Calculations on cubic tungsten trioxide (+2% [001] uniaxial strain) with rev-vdW-DF2 yield a lowest zone-centre optic mode frequency (negative when imaginary) of -361.2 cm⁻¹. With r2SCAN, we obtain for GeSi3O8 (C2/m) (+2% biaxial strain in the (010) plane) a volume per atom of 8.4 Å^3/atom. Calculations on Ba2SrZr3O9 (Cmmm) with SevenNet-0 (machine-learned potential) (remark: without LO-TO splitting) yield a top zone-centre optical mode of 768 cm⁻¹. Calculations on Sr2PbSnO6 (I4/m) (at 6 GPa) with r2SCAN yield a volume per atom of 13.5 Å^3/atom. Calculations on Sb2RuFeO6 (Pmm2) with MACE-MPA-0 (machine-learned potential) yield a lowest zone-centre optic mode frequency (negative when imaginary) of -180.1 cm⁻¹. Calculations on Sr3Nb2S7 (C2/m) (external pressure of 1 GPa) with PBEsol yield a lattice parameter a of 6.713 angstrom, a unit-cell parameter b of 6.710 angstrom, a lattice parameter c of 12.54 angstrom, a calculated density of 4.108 g cm⁻³, a nearest-neighbor distance averaged over all atoms of 2.550 angstrom and a shortest center-to-vertex distance in the S coordination polyhedron of 2.372 angstrom. Calculations on BaGaGeH (P3m1) (under biaxial strain of +1.5% in the (11-20) plane) with PBE yield a volume per atom of 22.2 Å^3/atom. With PET-MAD-S 1.6 (machine-learned potential), we obtain for ZrVSi2 (Immm) (remark: without LO-TO splitting) a top zone-centre optical mode of 366 cm⁻¹.